First-principles data

Q: What does HSE06 give for Be_Si-Ge_Si in 4H-SiC (4H polytype, charge -1, spin 1/2, on the hexagonal site of Si and the hexagonal site of Si, about C1 symmetry, nucleus: C with 1 Be at 1.83 Å, 2 Si at 1.84 Å and 1 Ge at 1.94 Å, 3.11 Å from the atom with the most spin)?
A: The isotropic ¹³C hyperfine coupling constant is 22.3 MHz, the axial component b of the carbon-13 hyperfine tensor (A∥ = a + 2b) is 8.62 MHz, the net spin within the atom's Voronoi cell is 0.081 electrons, the site-projected net spin of s character (PAW sphere) is 0.005 electrons and the site-projected net spin of p character (PAW sphere) is 0.047 electrons.

Task: estimate the DD-PBE0 on HSE06 geometries result for the point defect Sb_C in cubic diamond (C) (charge 0, spin 1/2, about C3v symmetry, nucleus: C with 4 C at 1.54 to 1.55 Å, 6.13 Å from the atom with the most spin) (remark: the cell is far too small for this state).
Answer: isotropic ¹³C hyperfine coupling constant 36.2 MHz, axial component b of the carbon-13 hyperfine tensor (A∥ = a + 2b) 0.04 MHz and net spin within the atom's Voronoi cell 0.006 electrons